| compound | symmetry | theory | result |
|---|---|---|---|
| SrPdCu | Imma | r2SCAN+rVV10 | elastic shear modulus 30 GPa; Young's modulus E 80 GPa |
| Sr₂PdSe | I4₁/amd, No. 141 | r²SCAN | E_form -1.4 eV/atom |